Simulation summary

We ran r2SCAN+D3(BJ) on rhombohedral CaS₂C₂O₆F₆ (R3̄) ((0001) in-plane biaxial strain of +2.4%) (remark: doubtful: the pseudopotential, basis or grid may have caused an error) and found that its cell volume per atom is 15.0 A^3/atom.